Formula & Case & Functional & Remark & Result \\
\hline
amorphous Si3N4 with 4.3 NH2 and 4.3 NH per nm² & reaction [C4H11N]* + MoO2Cl2 → [C4H11N]·MoO2Cl2 at a full inhibitor layer of butylamine (bound by BuNH2 → C4H11N*; 1.7 per nm²), less one molecule per cell,, 1.16 nm² cell & r²SCAN+rVV10 & not checked against measurements; its edge-sharing tetrahedra may be unusually reactive; one patch of a glass that a learned potential made; the reference layer relaxed to a lower form; the slab has a lower form & transition-state energy referenced to the reactants at infinite separation 0.35 eV; reaction barrier from the adsorbed state 2.04 eV; ΔE, separated reactants → adsorbed products -0.22 eV; reaction energy including product desorption, relative to the separated reactants 0.75 eV \\
(101) surface of α-cristobalite SiO₂ bearing 2.4 trimethylsiloxy and 2.4 OH groups per square nanometer & C atom (in C4H12N2Sn, which has no bond to the surface; bonded to 3 H and N; one of 4 alike) of reacted Sn(NMe2)4 (split into C4H12N2Sn (with no bond to the surface), C2H6N (on Si) and C3H9N (with CH3 from the slab, with no bond to the surface)), coverage 0.61 per nm² & PBEsol ΔSCF on r²SCAN+rVV10 geometries & its lab check passed, but had no case like this; one of several forms of this termination; other products may be lower & C 1s core-level binding energy (CLBE, from the surface's pre-adsorption vacuum level, aligned to one measured peak) 289.86 eV \\
low-density a-InGaZnO₄ (ρ = 4.75 g/cm³) & Zn atom (bonded to 4 O; 2.86 Å from the defect) at interstitial H (charge -1; as a hydroxyl; nearest metals Zn at 2.6 Å, In at 2.8 Å, In at 2.8 Å, Zn at 2.9 Å and Zn at 3.1 Å) & DFT-r2SCAN & not checked against measurements; a learned potential made the glass; it may ionize in a larger cell; metals trap two of the electrons, and in HSE06 such forms are almost never as stable as charge +1; without the cell's charged background, about 0.2 eV higher per unit of positive charge; with the core hole its sign may differ & initial-state chemical shift of the Zn 1s binding energy from its mean in the defect-free film -0.61 eV; initial-state Zn 1s core-level binding energy shift relative to the same atom in the defect-free structure -0.48 eV \\
Mo(PF)* → Mo* + PF* on the Mo(110) surface & - & r²SCAN+rVV10//rev-vdW-DF2 & this method puts whole depositions too far uphill & reaction energy with each species adsorbed separately -0.03 eV \\